Computed values

VPSe [Immm]
functional: r²SCAN
remark: doubtful
volume per atom: 15.5 Å³ per atom

ordered Sn0.25Si0.75 [R3m], -0.8% biaxial strain parallel to (0001)
functional: r²SCAN
length of lattice vector a: 4.011 angstrom
lattice parameter c: 19.97 angstrom
crystallographic density Dx: 3.633 g cm⁻³
mean nearest-neighbor separation: 2.408 angstrom
minimum first-shell distance around Si: 2.343 angstrom
longest Si bond length in the first coordination shell: 2.600 angstrom

In7AsSb6 [R3m]
functional: r²SCAN
length of lattice vector a: 4.594 angstrom
lattice parameter c: 78.72 angstrom
crystallographic density Dx: 5.573 g cm⁻³
mean nearest-neighbor separation: 2.795 angstrom

CaAl2Te4 [P4/nbm], +1% biaxial strain parallel to (001)
functional: r²SCAN
remark: without LO-TO splitting
ω_max(Γ): 370 cm⁻¹

Mg4AgCu [I422]
functional: r²SCAN
ρph(300 K) in the ab plane: 4.790 μΩ·cm
e-ph resistivity at 300 K (I ∥ c): 6.160 μΩ·cm
dimensionless electron–phonon coupling λel-ph: 0.243
electronic mean free path at T = 300 K: 22.81 nm

PtAg2 [I4/mmm]
functional: r²SCAN
formation enthalpy: -0.02 eV atom⁻¹

SnSi2CGe2 [Imm2]
functional: r²SCAN
formation enthalpy: 0.37 eV atom⁻¹

Ca2Au2AsBi [P3m1]
functional: PET-MAD-S 1.6 (machine-learned potential)
formation enthalpy: -0.83 eV atom⁻¹

Ba2MnH7 [Cm]
functional: HISS+SOC
electron effective mass m*: 0.70 m₀

Mg2Cd3S3Te2 [R3m], [11-20] axis strained uniaxially by -0.8%
functional: DFT-LDA
calculated energy band gap: 0.00 eV

Ti4AlN2S [P-6m2]
functional: r²SCAN
density of states within about 0.2 eV of the Fermi energy: 0.487 states/eV per atom

PdPtH6 [R-3]
functional: r²SCAN
formation enthalpy: 0.07 eV atom⁻¹

Na2YScS4 [P-3m1]
functional: MS-PBEl
volume per atom: 22.1 Å³ per atom

Si7C [P-4m2]
functional: WC
density of states within about 0.2 eV of the Fermi energy: 0.047 states/eV per atom

LuScO4 [Cm]
functional: GGA-PBEsol
crystallographic density Dx: 7.034 g cm⁻³
mean nearest-neighbor separation: 1.906 angstrom
length of lattice vector a: 6.649 angstrom
lattice parameter b: 3.468 angstrom
lattice parameter c: 5.843 angstrom
angle β between the conventional lattice vectors a and c: 95.75 °

TaNi2Si2 [I4/mmm], under 10 GPa pressure
functional: HSE
lowest q = 0 optical phonon frequency ν_opt (minus sign if imaginary): 152.4 cm⁻¹

Li2Pb [Cmcm]
functional: LAK
calculated energy band gap: 0.00 eV

Ga4GeO4 [I-4]
functional: GGA-PBEsol
Debye temperature (elastic): 346.6 K

Cs3TeO4F [P-43m], +3% biaxial strain in the (111) plane
functional: HSE
calculated energy band gap: 5.01 eV

Ge3P4 [Fd-3m]
functional: r²SCAN
density of states within about 0.4 eV of the Fermi energy: 0.456 states/eV per atom

Zr2PdAl3 [R-3m]
functional: r2SCAN-L
formation enthalpy: -0.70 eV atom⁻¹

TaNb3Se2 [P4mm], -1.5% biaxial strain in the (001) plane
functional: r2SCAN+D3(BJ)
density of states within about 0.2 eV of the Fermi energy: 0.626 states/eV per atom
strain energy per atom: 9.551 meV/atom
mean in-plane normal stress in the tension-positive convention: -5.333 GPa

TiPS [P4/nmm], on the lattice of ZrPS
functional: r²SCAN
calculated energy band gap: 0.00 eV

V2O5 [P-1], at 6 GPa
functional: GGA-PBEsol
maximum phonon frequency at Γ (simulation cell): 968.9 cm⁻¹